| Compound | Space group | Case | Method | Remark | Result |
|---|---|---|---|---|---|
| c-BN | - | Ti on the B site, charge +1 | r2SCAN meta-GGA | - | Bader charge of N (mean over 4 atoms 1.8 Å from the defect's centre) -1.98 e; Bader charge of B (mean over 11 atoms 2.6 Å from the defect's centre) 2.20 e; Bader charge of N (one atom 3.0 Å from the defect's centre) -2.19 e |
| amorphous HfO2 surface with an OH density of 6.7 nm⁻² | - | HfI4 adsorbed on a full inhibitor layer of butylphosphonic acid (bound by BuPO3H2 + OH* → PC4H10O3* + H2O; 3.3 per nm²), less one molecule per cell,, 1.19 nm² cell, gas at 10 Pa | transition-state theory on rev-vdW-DF2//r²SCAN+rVV10 | not checked against measurements; one patch of a glass that a learned potential made; with estimated vibrations | log10 of the equilibrium fractional coverage by the intact molecule, ignoring reactions (250 °C) -2.0 |
| F substituting for O in a stack of amorphous HfO2 sandwiched between W(110) electrodes, with 6.2 nm⁻² of excess O | - | 9.5 Å from the electrode's outer plane at interface 1, in the amorphous HfO2, at a site bonded to 4 Hf, 8.8×10¹³ per cm² | HSE06 hybrid DFT | one site in one model; includes a wider rearrangement of the stack; not checked against measurements | formation energy at the electrode's Fermi level (against F2 molecules and O2 molecules) -0.39 eV |
| elementary step HN(CH3)2* + * → N(CH3)2* + H* on Mo5Si3(110) with Si termination | - | - | RPBE//rev-vdW-DF2 | - | activation barrier from the adsorbed reactant 0.74 eV; energy of the transition state relative to the gas-phase reactant 0.53 eV |
| hydroxylated α-cristobalite SiO2(101) with 4.9 single silanols per nm² | - | reaction O-H* + SiMe3(NHSiMe3) → O-SiMe3* + SiMe3(NH2) (first ligand exchange), 1.63 nm² cell | transition-state theory on ωB97M-V//r²SCAN+rVV10 with a CCSD(T) cluster correction | r2SCAN+rVV10 missed its lab check on barriers | log10 of the rate constant of crossing the barrier in s⁻¹ (from the adsorbed state, 100 °C) 0.4; log10 of the rate constant of crossing the barrier in s⁻¹ (from the adsorbed state, 200 °C) 2.9; log10 of the rate constant of crossing the barrier in s⁻¹ (from the adsorbed state, 300 °C) 4.5; log10 of the rate constant of crossing the barrier in s⁻¹ (from the adsorbed state, 400 °C) 5.6 |
| the gas-phase reaction RuCl2(CO)3 → RuCl2(CO)2 + CO | - | - | r²SCAN+rVV10//PBE0-D3(BJ) | not checked against measurements | reaction enthalpy at 298 K 147.5 kJ/mol |
| HF on β-Si3N4(0001) with 6.0 F and 6.0 NH per nm² | - | coverage 0.67 per nm², intact | ωB97M-V//r²SCAN+rVV10 | not checked against measurements | adsorption energy (negative if bound) -0.33 eV |
| Cu | Fm-3m | Mg-Cl pair (Mg on Cu's site and Cl on Cu's site), 108-site supercell, 2.51 Å apart, on lattice sites 2.53 Å apart, sharing 4 host neighbours | RPBE on rescaled r²SCAN geometries | the same calculation in r2SCAN missed its lab check on indium's pairs in Cu and Ag | binding energy (positive if they attract) 0.223 eV |